Nb-Co-Ga-Bi compound Nb2Co2GaBi (space group I-42d, No. 122); r2SCAN meta-GGA (remark: doubtful); harmonic average of the effective mass of holes over crystal directions: 0.805 m_e
PSeF3 (space group Pmn21, No. 31), under 8 GPa pressure; rev-vdW-DF2; harmonic average of the effective mass of holes over crystal directions: 1.047 m_e
CaCdMo2O8 (space group I-4), on the lattice of SrCaMo2O8; r2SCAN meta-GGA (remark: doubtful); harmonic average of the effective mass of holes over crystal directions: 2.479 m_e
CH7P7O4 (space group Pc, No. 7); rVV10 (remark: doubtful); harmonic average of the effective mass of holes over crystal directions: 1.188 m_e
RbNbCl6 (space group C2/m), on the lattice of RbVCl6; HSE06 hybrid DFT (remark: doubtful); harmonic average of the effective mass of holes over crystal directions: 4.299 m_e
Cu2AlGaSSe3 (space group P1, No. 1); AM05; harmonic average of the effective mass of holes over crystal directions: 0.355 m_e
SrCdS2O8 (space group R-3, No. 148); DFT (PBEsol) (remark: doubtful); harmonic average of the effective mass of holes over crystal directions: 3.050 m_e
InTlF6 (indium thallium fluoride) (space group R-3, No. 148), lattice fixed to that of BiTlF6; revTPSS (remark: doubtful); harmonic average of the effective mass of holes over crystal directions: 1.724 m_e
SrCdSSe (space group R3m, No. 160); DFT (PBEsol) (remark: doubtful); harmonic average of the effective mass of holes over crystal directions: 0.476 m_e
Ba2AgSbO6 (space group I4/m), -1.2% uniaxial strain along [001]; HLE17; harmonic average of the effective mass of holes over crystal directions: 2.227 m_e
Sb2SeS2, sheet, +1.5% biaxial strain in its plane; DFT (PBEsol); harmonic average of the effective mass of holes over crystal directions: 0.724 m_e; strain energy per atom: 1.726 meV per atom; mean in-plane 2D stress (positive = tensile): 0.466 N/m
6H-SiC (space group P63mc, No. 186), shear strain of +2.25% between the [1-100] and [11-20] directions; DFT-LDA; harmonic average of the effective mass of holes over crystal directions: 0.699 m_e; median optical transition energy E_med: 7.307 eV; strain energy per atom: 3.145 meV per atom; shearing stress (τ): 4.381 GPa; vs experimental value: SiC (6H, P63mc): hole mass = 1 m_e (p-type, Hall measurements)
C34H22S4 (space group C2/m), at 1 GPa; rVV10; harmonic average of the effective mass of holes over crystal directions: 1.017 m_e
ScB3N4 (space group Cm, No. 8); GFN1-xTB (tight binding) (remark: doubtful: the gap is so narrow that the bands may be inverted); harmonic average of the effective mass of holes over crystal directions: 7.256 m_e
Au2HgSiSeTe3 (space group P1, No. 1); DFT (PBEsol) (remark: doubtful: the gap is so narrow that the bands may be inverted); harmonic average of the effective mass of holes over crystal directions: 0.398 m_e
BeZn3S4 (beryllium zinc sulfide) (space group P-43m, No. 215); r2SCAN meta-GGA; harmonic average of the effective mass of holes over crystal directions: 0.478 m_e
La3TiO4Cl5 (space group Pnma, No. 62), biaxial ε∥ = -1%, (100) plane; r2SCAN meta-GGA; harmonic average of the effective mass of holes over crystal directions: 0.921 m_e; strain energy per atom: 1.607 meV per atom; half-trace of the in-plane stress tensor (compression negative): -1.336 GPa
layered hexagonal MgMoN2, +0.5% uniaxial strain parallel to [11-20]; r2SCAN meta-GGA; harmonic average of the effective mass of holes over crystal directions: 0.415 m_e; strain energy per atom: 0.359 meV per atom; uniaxial stress σ (positive in tension): 2.577 GPa
scheelite SrWO4 (space group I41/a, No. 88), +3% uniaxial strain parallel to [110]; mBJ (remark: doubtful); harmonic average of the effective mass of holes over crystal directions: 3.175 m_e
Sr4MgSe5 (space group I4/mmm); OFR2; harmonic average of the effective mass of holes over crystal directions: 0.538 m_e
C8H20Cl4Se2Sn (space group P21/c, No. 14); rVV10; harmonic average of the effective mass of holes over crystal directions: 2.767 m_e
Be2HgZn2Se5 (beryllium mercury zinc selenide) (space group R3m, No. 160), +0.75% uniaxial strain parallel to [11-20]; DFT (PBEsol); harmonic average of the effective mass of holes over crystal directions: 0.360 m_e; strain energy per atom: 0.251 meV per atom; uniaxial stress σ (positive in tension): 0.543 GPa
NaCuCdS2 (space group P3m1); r2SCAN+rVV10 (remark: doubtful); harmonic average of the effective mass of holes over crystal directions: 0.335 m_e
K3Rb2AuO2Te (space group P-4m2, No. 115); TM (remark: doubtful); harmonic average of the effective mass of holes over crystal directions: 1.925 m_e